Simulation summary

r2SCAN meta-GGA predicts that Sr2PtAgAl4 in Amm2 has an avg. Bader charge (Sr) of 1.34 e, an avg. Bader charge (Pt) of -3.89 e, an avg. Bader charge (Ag) of -2.38 e and an avg. Bader charge (Al) of 0.90 e.
r²SCAN+rVV10 gives C11H17Br2InN4OS in #2 a CBM effective mass of 5.70 m_0.
r2SCAN meta-GGA predicts that YbAgGa2 in Pnma has an ε2 at 3 eV excluding the intraband (Drude) term of 19 and an ε2 at 5 eV excluding the intraband (Drude) term of 5.3.
r2SCAN meta-GGA gives La8Ru2C in #12 a DOS at EF of 0.93 per eV per atom.
r²SCAN+U shifted to the HSE06 gap gives Li2Cr2PaO7 in #8 a computed absorption onset relative to the band gap of 0.16 eV, an energy at which direct absorption first reaches 10 per micrometre of 2.36 eV, a 589 nm absorption coefficient due to k-conserving transitions of 0.16 per μm and an ideal PCE at 0.5 μm absorber thickness (direct transitions only) of 14.8 %.
r²SCAN+rVV10 shifted to the HSE06 gap gives K3AgSn3Se8 in #125 a real part of the refractive index at 589 nm with the electric field perpendicular to c of 2.70 and a refractive index along the c axis at 589 nm of 3.19.
r2SCAN meta-GGA predicts that InSnO2 in #166 has a plasma frequency of 5.79 eV, a r.m.s. Fermi speed of 13.1 ×10⁵ m/s, a λ × ρ0 of 19.5 ×10⁻¹⁶ Ω m², a minimum plasma frequency of 1.73 eV, a largest intraband plasma frequency of 6.99 eV and a product of resistivity and electron mean free path along the most favourable axis of 13.5 ×10⁻¹⁶ Ω m².
r2SCAN meta-GGA gives Sc5PtIn4 in #123 a DOS at EF of 0.59 per eV per atom.